Crystal; Symmetry; Functional; Remark; E − E(P4/mbm ordering) [meV per atom]
WReO6; I4/mmm; r²SCAN; doubtful: it includes the strain energy of another functional's geometry; 0.738